Calculated properties

When an M-phase (P21/c) ZrO<sub>2</sub> (-111) film with 6 layers of metal ions and vacuum on both sides (bare, doped with 1 La for Zr and 1 F for O per 44 Å² cell, dopants in the outermost cation layer) is calculated with LDA on r2SCAN+rVV10 geometries (remark: the same calculation in r2SCAN+rVV10 missed its lab check), the segregation energy E<sub>seg</sub> relative to the centre of the film (negative if favourable) is -2.266 eV per La.